First-principles data

Formula & Symmetry & Functional & Remark & Mixing energy relative to Zr$_2$ZnO and Zr$_2$ZnN in the Cmcm structure [meV/atom] \\
\hline
Zr4Zn2ON & Amm2 & DFT (LDA) & doubtful: it includes the strain energy of another functional's geometry & -1.771 \\